## gaseous CoCp(CO)(N2), name: carbonyl(cyclopentadienyl)(dinitrogen)cobalt
ωB97X-D3(BJ) results
remark: a ground state's spin is unsure
Hirshfeld charge q(Co): 0.01 e
cyclopentadienyl Hirshfeld charge q(Cp): 0.01 e
total Hirshfeld charge of the carbon monoxide ligand: -0.04 e
Hirshfeld charge on the dinitrogen ligand: 0.02 e

## the second intermediate in the aqueous cleavage of the Ge-O bond of Ge(OH)2F-OGe(OH)3 (a cluster model of GeO2) by F⁻, 3 further explicit waters, etchant at 1 mol/L, associative path; at this point: adduct
ωB97M-V/SMD//B3LYP-D4 results
Ge–O(leaving group) Wiberg bond index: 0.60
net atomic charge of the germanium centre from intrinsic atomic orbitals: 1.75 e
intrinsic atomic orbital (IAO) charge of the departing oxygen: -0.97 e